{"formula": "Gd2 Hg1 O4 (100) surface", "sg": "C2/m", "xc": "HSE06, as a correction to r²SCAN+rVV10", "IP (HSE06) [eV]": 7.03, "HSE06 electron affinity of the most stable surface [eV]": 3.33}
{"formula": "Aurivillius-phase strontium bismuth tantalate (100) surface", "sg": "Cmc21", "xc": "HSE06, as a correction to r²SCAN+rVV10", "IP (HSE06) [eV]": 8.59, "HSE06 electron affinity [eV]": 4.81, "lab value": "SrBi2Ta2O9 (Cmc21): electron affinity = 3.4 eV (film, XPS)"}